Formula  System  Functional  Remark  q_IAO(C) in the ground state [e]
SiO2/4H-SiC (polar faces)  C atom (bonded to 1 N at 1.38 Å and 3 Si at 1.93 to 1.97 Å; bonded to the added N; 0.7 Å into the 4H-SiC from the interface at the C face (000-1) of 4H-SiC) at a C dangling bond (backed by three Si) with added NH2 (charge +1; spin moment 1 μB; 0.6 Å into the amorphous SiO2 from the interface at the C face (000-1) of 4H-SiC) in a stack  HSE06  one small model of the interface  -0.58